DFT results

According to PBEsol+D3, InGaAl2Sb4 (P-4m2) has a lowest zone-centre optic mode frequency (negative when imaginary) of 40.40 cm⁻¹.
According to SevenNet-l3i5 (machine-learned potential), Cs1 F5 K1 O1 Rb1 Ti1 (Imm2, No. 44) has a lowest zone-centre optic mode frequency (negative when imaginary) of -60.29 cm⁻¹.
According to DFT (PBEsol), TiSiO4 (I-4) has a lowest zone-centre optic mode frequency (negative when imaginary) of 25.58 cm⁻¹.
According to DFT (PBEsol), As2 In5 Sb3 (R3m, No. 160) has a lowest zone-centre optic mode frequency (negative when imaginary) of 25.38 cm⁻¹.
At the DFT (PBEsol) level, GeSi3 (I-42d) (+3% uniaxial strain along [100], other dimensions held) shows a lowest zone-centre optic mode frequency (negative when imaginary) of 111.5 cm⁻¹.
At the PET-OMAD-S (machine-learned potential) level, Hg1 Se1 Te1 Zn1 (P3m1, No. 156) (ε_biax = +3% in the (001) plane) shows a lowest zone-centre optic mode frequency (negative when imaginary) of 20.51 cm⁻¹.
At the DFT (r2SCAN) level, Zn2HgPI3 (Pm) shows a lowest zone-centre optic mode frequency (negative when imaginary) of 27.04 cm⁻¹.
At the DFT (LDA) level, Li1 Rh1 Si1 Ti1 (F-43m, No. 216) shows a lowest zone-centre optic mode frequency (negative when imaginary) of 254.2 cm⁻¹.
At the DFT (PBEsol) level, HgZn2In2O6 (R3m) shows a lowest zone-centre optic mode frequency (negative when imaginary) of 15.54 cm⁻¹.
At the hybrid DFT (HSE06) level, ε-Ag3Sn (Pmmn, No. 59) (ε_[010] = -1.5%, uniaxial) shows a lowest zone-centre optic mode frequency (negative when imaginary) of 61.18 cm⁻¹.
At the hybrid DFT (HSE06) level, Mo2 Si1 (I4/mcm, No. 140) (shear strain of +3.6% between the [100] and [001] directions) shows a lowest zone-centre optic mode frequency (negative when imaginary) of 130.7 cm⁻¹.
At the DFT (PBEsol) level, WNi3 (Pm-3n) shows a lowest zone-centre optic mode frequency (negative when imaginary) of 97.46 cm⁻¹.
According to DFT (PBEsol), As2 La6 S1 Se3 (C2, No. 5) has a lowest zone-centre optic mode frequency (negative when imaginary) of 78.54 cm⁻¹.
According to DFT (PBEsol), Ca3 La2 (R-3m, No. 166) (at a pressure of 6 GPa) has a lowest zone-centre optic mode frequency (negative when imaginary) of 29.65 cm⁻¹.
According to hybrid DFT (HSE06), Rh2 Ru1 Ta1 (P4/mmm, No. 123) has a lowest zone-centre optic mode frequency (negative when imaginary) of 130.1 cm⁻¹.
According to DFT (PBEsol), Ca1 Ra1 Se2 (R-3m, No. 166) (same cell size and shape as RaPbSe2) has a lowest zone-centre optic mode frequency (negative when imaginary) of 73.74 cm⁻¹, a mean electronic dielectric constant ε_∞ of 5.617, a n_∞ (orientational average) of 2.370 and a n_e − n_o of 0.030.
According to MACE-MPA-0 (machine-learned potential), Ir1 Pt4 (I4/m, No. 87) has a lowest zone-centre optic mode frequency (negative when imaginary) of 86.44 cm⁻¹.
At the PET-OMAD-S (machine-learned potential) level, Al1 As2 B4 P3 (R3m, No. 160) (at a pressure of 3 GPa) shows a lowest zone-centre optic mode frequency (negative when imaginary) of 80.58 cm⁻¹.
At the SevenNet-l3i5 (machine-learned potential) level, Ba2CrO4 (I4/mmm) shows a lowest zone-centre optic mode frequency (negative when imaginary) of -119.3 cm⁻¹.
According to r²SCAN+D3(BJ)-ATM, Br4 K2 Na1 Rb1 (P2/m, No. 10) (ε_biax = -1.5% in the (001) plane) has a lowest zone-centre optic mode frequency (negative when imaginary) of 38.18 cm⁻¹, a mean electronic dielectric constant ε_∞ of 2.539 and a n_∞ (orientational average) of 1.593.
At the DFT (PBEsol) level, HfMnPtRh (F-43m) shows a lowest zone-centre optic mode frequency (negative when imaginary) of 100.5 cm⁻¹.
At the rVV10 level, I6 Pb2 V1 (C2/m, No. 12) shows a lowest zone-centre optic mode frequency (negative when imaginary) of 11.97 cm⁻¹.
At the DFT (r2SCAN) level, C1 Fe1 Mg1 Ni2 (P4/mmm, No. 123) (uniaxial ε_[100] = -1.5%, ε_⊥ = 0) (remark: doubtful) shows a lowest zone-centre optic mode frequency (negative when imaginary) of 126.5 cm⁻¹.
At the DFT (PBEsol) level, Rb2CsNbS4 (I-42m) shows a lowest zone-centre optic mode frequency (negative when imaginary) of 17.01 cm⁻¹, a mean electronic dielectric constant ε_∞ of 3.191, a n_∞ (orientational average) of 1.786 and a n_e − n_o of -0.054.